Compound & Space group & Functional & V/N [Å3/atom] \\
\hline
Pt2AuZn & Pmm2, orthorhombic & SevenNet-0 (machine-learned potential) & 15.8 \\
Zr4BiAs3Se4 & Cm, monoclinic & PBEsol & 20.9 \\